First-principles data

We ran rev-vdW-DF2 on an ordered monolayer of the alcohol C8H18O (R-OH → RO* + ½ H2, R = octyl) on pristine (111) facet of Pt (areal density 4.28 nm⁻², 2-molecule supercell) and found that its gauche defect count of the molecular tails is 0 per cell, its average number of bonds formed with the substrate is 1.5 per molecule and its average length of the bonds between the molecule's oxygen and surface platinum is 2.12 Å.
We ran rev-vdW-DF2 on an ordered monolayer of the thiol C4H10S (R-SH → RS* + ½ H2, R = butyl) on bare Ti(0001) (5.39 molecules per nm², 2 per cell) (remark: r2SCAN+rVV10's magnetism here may be an artefact; without spin, though the layer may be magnetic) and found that its gauche defect count of the molecular tails is 0 per cell, its average number of bonds formed with the substrate is 4 per molecule and its average length of the bonds between the molecule's sulfur and surface titanium is 2.54 Å.
We ran rev-vdW-DF2 on an ordered monolayer of the carboxylic acid C12H24O2 (R-COOH → RCOO* + H*, R = undecyl, H* on a surface anion) on bare GaN(10-10) (4.06 molecules per nm², 2 per cell) and found that its gauche defect count of the molecular tails is 0 per cell, its average number of bonds formed with the substrate is 1.5 per molecule and its average length of the bonds between the molecule's oxygen and surface gallium is 1.95 Å.
When an ordered monolayer of the amine C10H6F17N (R-NH2 → RNH2*, R = 1H,1H,2H,2H-perfluorodecyl) on pristine (100) face of MgO (areal density 2.84 nm⁻², 1-molecule supercell) is calculated with rev-vdW-DF2, the gauche defect count of the molecular tails is 1 per cell, the average number of bonds formed with the substrate is 1 per molecule and the bond distance between the adsorbate N and the surface Mg is 2.27 Å.
When an ordered monolayer of the sulfonic acid C12H26O3S (R-SO3H → RSO3* + ½ H2, R = dodecyl) on bare Ag(111) (3.47 molecules per nm², 1 per cell) is calculated with rev-vdW-DF2, the gauche defect count of the molecular tails is 0 per cell, the average number of bonds formed with the substrate is 3 per molecule and the average length of the bonds between the molecule's oxygen and surface silver is 2.37 Å.
We ran rev-vdW-DF2 on an ordered monolayer of the phosphonic acid C10H6F17O3P (R-PO(OH)2 → RPO3H* + H*, R = 1H,1H,2H,2H-perfluorodecyl, H* on a surface anion) on bare tetragonal SrTiO3(001), SrO-ended (areal density 2.2 nm⁻², 2-molecule supercell) (remark: protons moved, so the layer isn't quite the equation's product; includes a rearrangement of the surface) and found that its gauche defect count of the molecular tails is 1 per cell, its average number of bonds formed with the substrate is 6.5 per molecule, its average length of the bonds between the molecule's oxygen and surface strontium is 2.67 Å and its average length of the bonds between the molecule's fluorine and surface strontium is 2.94 Å.
We ran rev-vdW-DF2 on an ordered monolayer of the silanetriol C4H12O3Si (O-H* + R-Si(OH)3 → O-Si(OH)2R* + H2O, R = butyl) on hydroxylated m-HfO2(001), 7.6 bridging OH groups per nm² (areal density 3.79 nm⁻², 1-molecule supercell) (remark: the silanes aren't cross-linked) and found that its gauche defect count of the molecular tails is 0 per cell, its average number of bonds formed with the substrate is 2 per molecule, its bond distance between the adsorbate Si and the surface O is 1.65 Å and its bond distance between the adsorbate O and the surface Hf is 2.40 Å.
When an ordered monolayer of the phosphonic acid C11H26NO3P (R-PO(OH)2 → RPO3H* + ½ H2, R = 11-aminoundecyl) on pristine (111) facet of Ir (areal density 4.49 nm⁻², 2-molecule supercell) is calculated with rev-vdW-DF2, the gauche defect count of the molecular tails is 0 per cell, the average number of bonds formed with the substrate is 2 per molecule and the average length of the bonds between the molecule's oxygen and surface iridium is 2.16 Å.
We ran rev-vdW-DF2 on an ordered monolayer of the alkyne C10H18 (R-C≡CH → RCC* + ½ H2, R = octyl) on bare Ni(111) (5.5 molecules per nm², 2 per cell) and found that its gauche defect count of the molecular tails is 0 per cell, its average number of bonds formed with the substrate is 5.5 per molecule and its average length of the bonds between the molecule's carbon and surface nickel is 1.96 Å.
We ran rev-vdW-DF2 on an ordered monolayer of the phosphonic acid C12H27O3P (R-PO(OH)2 → RPO3H* + H*, R = dodecyl, H* on a surface anion) on bare AlN(10-10) (3.24 molecules per nm², 1 per cell) (remark: protons moved, so the layer isn't quite the equation's product) and found that its gauche defect count of the molecular tails is 0 per cell, its average number of bonds formed with the substrate is 2 per molecule and its average length of the bonds between the molecule's oxygen and surface aluminum is 1.75 Å.
We ran rev-vdW-DF2 on an ordered monolayer of the carboxylic acid C19H38O2 (R-COOH → RCOO* + ½ H2, R = octadecyl) on bare β-Mo2N(001) (areal density 3.69 nm⁻², 2-molecule supercell) (remark: r2SCAN+rVV10's magnetism here may be an artefact) and found that its gauche defect count of the molecular tails is 0 per cell, its average number of bonds formed with the substrate is 2 per molecule and its average length of the bonds between the molecule's oxygen and surface molybdenum is 2.12 Å.
When an ordered monolayer of the carboxylic acid C12H22O2 (R-COOH → RCOO* + ½ H2, R = undec-10-enyl) on pristine (0001) facet of Co (areal density 5.44 nm⁻², 2-molecule supercell) is calculated with rev-vdW-DF2, the gauche defect count of the molecular tails is 0 per cell, the average number of bonds formed with the substrate is 2 per molecule and the average length of the bonds between the molecule's oxygen and surface cobalt is 1.98 Å.